Relaxed structures from a DFT study of the gas-phase protolysis Rh(EtCp)(CO)2 + HBr → RhBr(CO)2 + EtCpH; EtCpH: 1-ethylcyclopentadiene

They can include metastable forms and fragments. Learned potentials proposed many of the starting structures.

The products' complex (1 Br, 9 C, 10 H, 2 O and 1 Rh atoms, singlet), relaxed in ωB97X-D3(BJ):
23
pbc="F F F"
Rh -0.376 -1.506 -2.065
C -0.877 1.638 2.66
H -0.456 0.975 3.432
H -1.12 2.6 3.137
H -1.82 1.191 2.307
C 0.102 1.835 1.507
H 1.019 2.336 1.867
H -0.331 2.523 0.759
C 0.496 0.571 0.802
C 1.461 0.564 -0.36
H 2.477 0.833 -0.014
C 1.464 -0.873 -0.821
H 2.212 -1.296 -1.494
C 0.672 -1.603 0.042
H 0.646 -2.692 0.105
C 0.06 -0.689 1.024
H -0.646 -1.006 1.793
C -1.556 -1.95 -3.475
O -2.245 -2.239 -4.329
C -1.306 0.056 -1.658
O -1.877 1.015 -1.419
Br 0.799 -3.578 -2.657
H 1.201 1.295 -1.144
